Crystal; Space group; Case; Method; Remark; Result
Rh3LuC; Pm-3m; r2SCAN-relaxed structure; LAK; -; "ballistic conductance per area (across the (001) plane) 0.0809 ×10¹⁵ S/m²; ballistic conductance per area (across the (110) plane) 0.0713 ×10¹⁵ S/m²; ballistic conductance per area (across the (111) plane) 0.0714 ×10¹⁵ S/m²"
the gas-phase ion-pair formation e⁻ + SiH3Ph → SiH3⁻ + Ph⁺ + e⁻; -; -; r2SCAN-D4//ωB97X-D3(BJ); not checked against measurements; thermochemical threshold energy at 0 K 10.77 eV
gaseous Ir(OH)⁺; -; quartet, cation of: hydroxoiridium; B2GP-PLYP-D3(BJ)//ωB97X-D3(BJ); the doublet is spin-contaminated, so the true gap may differ much; electronic energy of the doublet relative to the quartet 0.34 eV
gas-phase dissociation Fe(acac)2⁻ → Fe(acac) + acac⁻; -; acac: acetylacetonato; ωB97M-V//ωB97X-D3(BJ); "not checked against measurements; spin-contaminated; a ground state's spin is unsure"; dissociation energy at 0 K 2.27 eV
a-InGaZnO4 (cooling rate 3 K/ps); -; "In atom (neighbours O at 2.03, 2.10, 2.13, 2.15 and 2.22 Å; nearest metal Ga at 3.09 Å; 2.47 Å from the defect) at an O vacancy (charge +1; the missing O was bonded to 1 In and 2 Ga; nearest metals Ga at 1.8 Å, Ga at 2.0 Å, In at 2.5 Å, In at 3.2 Å and Ga at 3.7 Å)"; LAK on r2SCAN geometries; "not checked against measurements; a learned potential made the glass; the isotropic part lacks core polarization; this form is never the stable one in HSE06"; "isotropic ¹¹⁵In hyperfine coupling -49.3 MHz; principal ¹¹⁵In hyperfine value (smallest in size) -42.7 MHz; principal ¹¹⁵In hyperfine value (middle in size) -52.2 MHz; principal ¹¹⁵In hyperfine value (largest in size) -52.9 MHz"
adsorbate-free W(110); -; C atom (bonded to 3 C and Ru) of intact adsorbed Ru(EtCp)2, surface coverage 0.88 nm⁻²; RPBE ΔSCF on r2SCAN+rVV10 geometries; "its lab check passed, but had no case like this; partly dissociated, with a bond stretched by over 18%"; core-level C 1s binding energy (from the Fermi level, calibrated to one measured line) 284.64 eV
oxygen vacancy in amorphous indium–gallium–zinc oxide (In:Ga:Zn atomic ratio 10:1:1); -; model 7 (177 atoms/cell), Fermi level at E_C, reservoir ½O2; DD-PBE0; "a learned potential made the glass; not checked against measurements"; "formation energy at the most stable site (charge +2) 1.86 eV; formation energy at the most stable site (charge 0) 1.99 eV"
gas-phase dissociation AlCl(OEt) → Al(OEt) + Cl; -; -; B2GP-PLYP-D3(BJ)//ωB97X-D3(BJ); not checked against measurements; bond dissociation energy at 0 K 2.98 eV
one N atom replacing O in a Mo(110)/m-HfO2(010)/Mo(110) heterostructure enriched in O by 5.6 atoms/nm²; -; 3-fold Hf-coordinated site in m-HfO2, 9.9 Å from the electrode's outermost plane at interface 1, 9.4×10¹³ cm⁻²; r²SCAN; one site in one model; "charge state at the electrode's Fermi level -1 e; number of Bader electrons that the electrode gains from the defect -0.37; Bader charge of the N atom -1.67 e; length of the N atom's shortest bond, to Hf 1.98 Å"
H-terminated Ge(111) (one H per surface Ge atom); -; etch step (*Ge)3GeH + HF(g) + H2O(g) → (*Ge)2GeHF + *GeH + H2O(g) (HF breaking the Ge-Ge back bond, with H2O as the proton's relay), simulation cell of 1.25 nm²; r2SCAN+rVV10; -; lower bound on the transition state's imaginary frequency 696 cm-1
amorphous In-Ga-Zn oxide (In:Ga:Zn = 3:1:2); -; O atom (bonded to 3 In and 1 Zn at 1.97 to 2.35 Å), defect-free, quenched sample 5; LAK on r2SCAN geometries; "such values missed their lab check; a learned potential made the glass"; quadrupole coupling C_Q of ¹⁷O -1.19 MHz
cyclo[CH2CH2CHCHCH] adsorbed on Co(0001); -; -; rev-vdW-DF2; -; "net Bader charge on the adsorbate -0.37 e; work function change on adsorption (one adsorbate per 0.85 nm²) -1.01 eV; highest harmonic wavenumber of the adsorbate 3032 cm-1"
gaseous dicobalt hexacarbonyl tert-butylacetylene (CCTBA); -; "O atom (bonded to C; one of 6 alike), free molecule"; HSE06 ΔSCF on r2SCAN+rVV10 geometries; -; "core-level O 1s binding energy (from the vacuum level, calibrated to one measured line) 539.48 eV; core-level O 1s binding-energy shift (relative to O bonded to 2 H in gaseous H2O) -0.42 eV"
subsurface interstitial H under the Pd(111) surface; -; 1.7 H atoms/nm², most stable site up to 2.15 Å deep; rev-vdW-DF2; -; "height of H above the clean surface's top atoms -0.58 Å; distance from H to the nearest Pd 1.77 Å; Bader charge of H -0.02 e"
amorphous Al2O3 with 7.2 OH per nm²; -; "reaction O-H* + MoO2Cl2 → O-MoO2Cl* + HCl at a full inhibitor layer of hexamethyldisilazane (bound by SiMe3(NHSiMe3) + H* → SiC3H9* + SiC3H11N; 2.7 per nm²), less one molecule per cell,, 1.11 nm² cell, gas at 10 Pa"; transition-state theory on HSE06-D3(BJ)//r2SCAN+rVV10; "not checked against measurements; one patch of a glass that a learned potential made; the slab has a lower form; with estimated vibrations"; "log10 of the net rate per site in s⁻¹, ignoring competing reactions (250 °C) 1.2; log10 of the net rate per site in s⁻¹, ignoring competing reactions (400 °C) 0.8; log10 of the net rate per site in s⁻¹, ignoring competing reactions (550 °C) 0.5"
interstitial O2 molecule in a-InGaO with In:Ga = 1:2; -; void-edge site that at charge 0 holds triplet O2 bound end-on to Ga, O–Ga = 2.26 Å, distal O not bonded to a metal, Fermi energy at the conduction band bottom, O2 gas as reference; HISS; "a learned potential made the glass; not checked against measurements, and a related check on crystals missed; without dispersion; one site in one model"; "formation energy (charge 0) 1.80 eV; formation energy (charge -1) 0.11 eV; formation energy (charge -2) -0.72 eV"
AlNi3; Pm-3m; point defect Cl_i, preferred site, Cl from HCl with H2 evolution; RPBE on rescaled r2SCAN geometries; "not checked against measurements; run without spin, though r2SCAN would give the crystal moments; the small cell strains the interstitial, raising its energy"; "solution energy (without zero-point energy) 5.05 eV; solution energy (with zero-point energy from r2SCAN) 5.07 eV"
polar orthorhombic (Pca21) HfO2 with Al on 6.25% of the cation sites, Si on 3.12% of the cation sites and compensating vacancies on 1.56% of the O sites; -; stress-free, one quasi-random Hf29Al2SiO63 cell, uniform polarization reversal with the polar and spacer layers swapping roles; r2SCAN+rVV10; "not checked against measurements; the saddle didn't fully converge; the band's highest image may be no saddle"; switching barrier 50.5 meV per formula unit
BF3 adsorbed on the amorphous SiO2 surface carrying 4.1 OH per square nanometre; -; undissociated, 0.69 molecules/nm²; RPBE-D3//r2SCAN+rVV10; "the same calculation in r2SCAN+rVV10 missed its lab check; one small patch, and a learned potential made the glass; the surface is metastable, as it has a lower form; at best metastable, as a reacted form is lower in r2SCAN+rVV10"; adsorption energy (negative if bound) -0.46 eV
otherwise clean Si0.25Ge0.75(001)-2×1 with its in-plane lattice constant fixed to that of Si (strain −3.0%); -; reaction H* + H* → H2(g) (recombinative desorption) at the two atoms of one dimer (Si-H and Si-H), A = 2.36 nm² per surface cell; r2SCAN+rVV10; "this method missed its lab check on barriers; one random arrangement of the alloy"; "activation barrier 2.46 eV; reverse barrier (from the adsorbed products) 0.52 eV"
CH2CHC(O)CHCCHC* + O* -> CHCHC(O)CHCCHC* + OH* on Ru (0001); -; -; optB88-vdW//rev-vdW-DF2; the same calculation in rev-vdW-DF2 missed its lab check; activation barrier from the separately adsorbed reactants 1.66 eV
GaN; -; point defect O_N, charge +1, defect conc. 1E20 cm-3, w/o free-carrier scattering; HSE06 (partly with r2SCAN force constants) + T-matrix and Boltzmann transport; "the same calculation in r2SCAN missed its lab check on dopants that give free carriers; the defect's scattering is probably a little low"; "lattice thermal conductivity at 300 K (perpendicular to c) 198 W/(m K); lattice thermal conductivity at 300 K (along c) 187 W/(m K)"
SiO2/Si0.75Ge0.25(110) stack with the Si0.75Ge0.25 coherently strained to silicon; -; "Si vacancy (charge -2; 4.5 Å into the Si0.75Ge0.25 from the interface; nearest its centre are Ge at 1.7 Å, Si at 2.1 Å and Si at 2.1 Å) in a stack"; PBEsol on HSE06 geometries; "atoms' shifts narrowly missed their lab check; one small model of the interface"; "initial-state Ge 2p binding-energy shift caused by the defect (one atom 1.7 Å from the defect's centre) -0.39 eV; initial-state Si 2p binding-energy shift caused by the defect (one atom 2.1 Å from the defect's centre, the lower in value of 2 sorts there) -0.71 eV; initial-state Si 2p binding-energy shift caused by the defect (one atom 2.1 Å from the defect's centre, the higher in value of 2 sorts there) -0.24 eV; initial-state Si 2p binding-energy shift caused by the defect (one atom 2.3 Å from the defect's centre) -1.31 eV; initial-state Ge 2p binding-energy shift caused by the defect (one atom 3.4 Å from the defect's centre) -0.40 eV; initial-state Si 2p binding-energy shift caused by the defect (one atom 3.6 Å from the defect's centre, the lower in value of 2 sorts there) -0.39 eV"
cubic BAs; F-43m; interstitial P; r²SCAN; "the spin is unsure; a lower state may be missing"; "unpaired electrons (charge +1) 0.0; unpaired electrons (charge 0) 1; unpaired electrons (charge -1) 0.0; local moment on the P atom (charge 0, in its PAW sphere) 0.25 μB"
N on As's site in free-standing monolayer arsenene (buckled honeycomb); -; -; HSE; such sites, shapes and spins missed their lab check; "net spin moment (charge -1) 1 μB; distance from the N atom to its nearest neighbour, As (charge -1) 1.96 Å; Bader charge of the N atom (charge -1) -1.34 e"
Pnma Rh2Si(010) with one adsorbed H atom per cell; -; 80 Å² surface cell; r²SCAN; -; mean Rh-H bond length between added atoms and the substrate 1.87 Å
bare m-HfO2(001) surface; -; ordered monolayer of the carboxylic acid C12H24O2 (R-COOH → RCOO* + H*, R = undecyl, H* on a surface anion), 2.53 molecules/nm², 2 per cell; r2SCAN+rVV10 on rev-vdW-DF2 geometries; "this kind of calculation missed its lab check; such changes were mostly too negative; includes a rearrangement of the surface"; change in work function on coating (the step in the vacuum level, with no band bending) -1.75 eV
isolated neutral Ne–W diatomic system; -; lowest-energy electronic state found; scalar-relativistic r2SCAN; -; "highest occupied orbital energy (0.25 Å apart) -5.00 eV; highest occupied orbital energy (0.3 Å apart) -4.22 eV; highest occupied orbital energy (0.35 Å apart) -3.98 eV; highest occupied orbital energy (0.4 Å apart) -3.98 eV; highest occupied orbital energy (0.45 Å apart) -3.97 eV; highest occupied orbital energy (0.5 Å apart) -3.91 eV"
adsorbate-free Cu(111); -; Cl atom (bonded to 3 Cu of the surface) of reacted SiMeCl3 (split into CH3Cl2Si (on Cu) and Cl (on Cu)), surface coverage 1.14 nm⁻²; r2SCAN ΔSCF on r2SCAN+rVV10 geometries; "not checked against measurements; other products may be lower"; "core-level Cl 2p3/2 binding-energy shift (relative to Cl bonded to Si in gaseous SiMeCl3, after adding the adsorbate-free surface's work function) -3.14 eV; initial-state part of the Cl 2p3/2 shift (relative to Cl bonded to Si in gaseous SiMeCl3, after adding the adsorbate-free surface's work function) 0.12 eV; final-state (screening) part of the Cl 2p3/2 shift (relative to Cl bonded to Si in gaseous SiMeCl3, after adding the adsorbate-free surface's work function) -3.26 eV"
otherwise H-covered Si(110); -; "band of the symmetric Si-Cl stretch of Cl bonded to Si (mixed with the Si-Si stretch of SiH bonded to two Cl and Si; one mode per cell) at the reacting site after the step SiHCl3(g) → SiHCl2* + Cl* (at two bonded surface atoms (bare Si and bare Si)), 1.3 nm² cell"; GGA-PBEsol; "not checked against measurements; the product may have lower forms; rough, from few k-points"; infrared intensity (per cell, summed over both in-plane directions) 8.8 km/mol
the gas-phase ligand exchange Hf(CH3O)4 + Si2H6 → HfH(CH3O)3 + CH3OSiH2SiH3; -; -; ωB97M-V//ωB97X-D3(BJ); "not checked against measurements; the saddle lies below the separated products"; activation enthalpy at 298 K (from separated reactants, singlet path) 32.2 kJ/mol
the reaction SiCl2F2* → SiCl2F* + F* on Si-terminated MnP-type RhSi(011) (axes b < a < c); -; -; harmonic transition-state theory on optB88-vdW//rev-vdW-DF2; "the same calculation in rev-vdW-DF2 missed its lab check on barriers; further bonds break past the saddle"; "log10 of the forward rate constant in s⁻¹ (200 °C) 3.4; log10 of the forward rate constant in s⁻¹ (300 °C) 4.9; log10 of the forward rate constant in s⁻¹ (400 °C) 6.0; log10 of the backward rate constant in s⁻¹ (300 °C, per site at unit coverages) -4.0; log10 of the reaction probability per collision from the gas (300 °C) -7.3"